{"compound": "O dangling bond (backed by three Hf) with F in place of the O near the interface of amorphous HfO2 on monolayer WS2", "system": "d_int = 1.9 Å (in a-HfO₂, from interface #1)", "method": "HSE06+D3(BJ)", "remark": "one site in one model; not checked against measurements", "passivation reaction energy (negative if exothermic) exchanging atoms with F2 molecules and O2 molecules (Fermi level at mid-gap of monolayer WS2) [eV]": -1.84}
{"compound": "O dangling bond (backed by one Si) with F in place of the O near the interface of SiO2 on Si(110)", "system": "d_int = 5.8 Å (in a-SiO₂, from interface #1)", "method": "DFT-r2SCAN", "remark": "one site in one model; not checked against measurements", "passivation reaction energy (negative if exothermic) exchanging atoms with F2 molecules and O2 molecules (Fermi level at mid-gap of Si) [eV]": -2.75}